Simulation summary

| Compound | Symmetry | Functional | Result |
|---|---|---|---|
| NiB<sub>4</sub> | R-3m, #166 | PBEsol | C<sub>33</sub> 584.9 GPa; C<sub>44</sub> 214.2 GPa; unscreened plasma energy averaged over polarisation directions 5.724 eV; free-carrier plasma energy in the ab plane 5.126 eV; c-axis Drude plasma frequency 6.763 eV; product of resistivity and electron mean free path, averaged over directions 10.95 10⁻¹⁶ Ω m² |
| TaCoGe | P4/nmm | PBEsol | C<sub>33</sub> 420.4 GPa; C<sub>44</sub> 76.82 GPa; ν<sub>VRH</sub> 0.309; longitudinal sound velocity v<sub>l</sub> (polycrystalline) 5.312 km s⁻¹; polycrystalline transverse sound velocity 2.794 km s⁻¹; Debye temperature from elastic constants 387.6 K |
| ordered Sr<sub>0.75</sub>Ca<sub>0.25</sub>H<sub>2</sub> | I4/mmm, #139 | PBEsol | C<sub>33</sub> 76.19 GPa; C<sub>44</sub> 26.14 GPa; ν<sub>VRH</sub> 0.224; longitudinal sound velocity v<sub>l</sub> (polycrystalline) 5.180 km s⁻¹; polycrystalline transverse sound velocity 3.088 km s⁻¹; Debye temperature from elastic constants 409.5 K |
| CuSc<sub>2</sub>ZrO | P4/mmm, #123 | HSE06 | C<sub>33</sub> 284.5 GPa; C<sub>44</sub> 78.04 GPa; ν<sub>VRH</sub> 0.216; longitudinal sound velocity v<sub>l</sub> (polycrystalline) 6.690 km s⁻¹; polycrystalline transverse sound velocity 4.027 km s⁻¹; Debye temperature from elastic constants 522.1 K |
| WMo4C5 | P-6m2 | PBEsol | C<sub>33</sub> 907.0 GPa; C<sub>44</sub> 283.1 GPa; ν<sub>VRH</sub> 0.220; longitudinal sound velocity v<sub>l</sub> (polycrystalline) 8.433 km s⁻¹; polycrystalline transverse sound velocity 5.050 km s⁻¹; Debye temperature from elastic constants 767.5 K |
| AgZn<sub>2</sub>InSe<sub>4</sub> | I-42m, #121 | PBEsol | C<sub>33</sub> 77.73 GPa; C<sub>44</sub> 28.43 GPa; ν<sub>VRH</sub> 0.346; longitudinal sound velocity v<sub>l</sub> (polycrystalline) 3.923 km s⁻¹; polycrystalline transverse sound velocity 1.905 km s⁻¹; Debye temperature from elastic constants 218.8 K |
| ordered Zr<sub>1.5</sub>Ti<sub>0.5</sub>BiAs | P3m1, #156 | PBEsol | C<sub>33</sub> 168.3 GPa; C<sub>44</sub> 103.1 GPa; ν<sub>VRH</sub> 0.272; longitudinal sound velocity v<sub>l</sub> (polycrystalline) 4.684 km s⁻¹; polycrystalline transverse sound velocity 2.623 km s⁻¹; Debye temperature from elastic constants 312.0 K |
| K<sub>2</sub>CsOBr | P4/mmm, #123 | PBEsol | C<sub>33</sub> 39.75 GPa; C<sub>44</sub> 7.06 GPa; ν<sub>VRH</sub> 0.256; longitudinal sound velocity v<sub>l</sub> (polycrystalline) 3.295 km s⁻¹; polycrystalline transverse sound velocity 1.886 km s⁻¹; Debye temperature from elastic constants 197.9 K |